Sc₅Se₇ in No. 12 was studied in r2SCAN+rVV10, where its enthalpy of formation equals -1.92 eV per atom.